## 5-atom Cu cluster on Ru(0001), with a full layer of H in fcc hollows, unreacted with the surface
RPBE results
remark: the same calculation in r2SCAN+rVV10 missed its lab check
energy of the heaped or upright form less the flat-lying form: -0.16 eV

## perovskite LaScO3, (111) film at 0% biaxial strain, space group P21/c, pseudocubic axes a ≤ b ≤ c
LDA results
remark: the same calculation in r2SCAN+rVV10 missed its lab check; functionals give different space groups; r2SCAN+rVV10 missed a lab check of how strain shifts anatase's soft mode
soft-mode frequency along a: 139 cm-1
soft-mode frequency along b: 160 cm-1
soft-mode frequency along c: 160 cm-1
soft-mode share of the ionic permittivity along a: 0.60
soft-mode share of the ionic permittivity along b: 0.29
soft-mode share of the ionic permittivity along c: 0.29